First-principles data

DD-PBE0 on HSE06 geometries predicts that the S(O)-S(O) associate in β-Ga₂O₃ (charge +1, spin 1/2, on the O site with 3 Ga at a mean 1.91 Å and the O site with 3 Ga at a mean 1.91 Å, about Ci symmetry, nucleus: Ga with 5 O at 1.91 to 2.12 Å and 1 S at 2.31 Å, 2.31 Å from the atom with the most spin, mean of 2 alike) (remark: this charge is never the stable one) has a ⁶⁹Ga quadrupole coupling constant of -12.7 MHz and a Voronoi spin population of the atom of -0.002 electrons.
r²SCAN on HSE06 geometries predicts that the Fe(Ga)-Ge(Ga) associate in gallium nitride GaN (charge 0, spin 2, about C1 symmetry, nucleus: Ga with 4 N at 1.92 to 1.96 Å, 3.15 Å from the atom with the most spin, the higher in isotropic coupling's size of 2 such) has a ⁶⁹Ga quadrupole coupling constant of -7.61 MHz and a Voronoi spin population of the atom of 0.008 electrons.